First-principles data

BeMgLaH<sub>7</sub> (P1, #1) by DFT-HSE06 -> calculated E<sub>g</sub>^dir 3.74 eV
VN2Cl2 (Immm) by r²SCAN+rVV10 -> calculated E<sub>g</sub>^dir 1.22 eV